Computed values

We ran r2SCAN on Rh₃Ti₂ (I4/mmm) and found that its spectral reflectance R(λ) at 450 nm is 53 %, its spectral reflectance R(λ) at 550 nm is 51 %, its spectral reflectance R(λ) at 633 nm is 48 % and its spectral reflectance R(λ) at 650 nm is 48 %. We ran r2SCAN with spin–orbit coupling on Na2ZnGeSe4 (I-4) and found that its r2SCAN-calculated gap including spin-orbit effects is 2.15 eV. When In₂Au₂Mg₂Ca (R-3m) is calculated with r2SCAN, the mean net atomic charge of Ca from Bader analysis is 1.40 e, the mean net atomic charge of Mg from Bader analysis is 1.53 e, the mean net atomic charge of Au from Bader analysis is -2.09 e and the mean net atomic charge of In from Bader analysis is -0.14 e. We ran r2SCAN on Ba4Ca5 (I4/mmm) and found that its Fermi-level DOS projected onto Ba 5d orbitals (per eV per Ba atom) is 1.26 and its Fermi-level DOS projected onto Ca 3d orbitals (per eV per Ca atom) is 0.61.